Calculated properties

We ran r2SCAN+rVV10 on a Br atom (bonded to C of the surface; accepting an H bond from O) of reacted HBr (split into CH3Br (with CH3 from the slab, with no bond to the surface) and H (on O)) on (101)-oriented α-cristobalite SiO<sub>2</sub> with 4.9 × 10¹⁴ surface OCH<sub>3</sub> groups/cm² (coverage 0.61 per nm²) (remark: other products may be lower) and found that its Br–C bond length to the surface is 1.96 Å, its accepted H-bond length (H···acceptor, O donor) is 2.40 Å and its height above the topmost non-hydrogen atom of the adsorbate-free surface is 0.9 Å.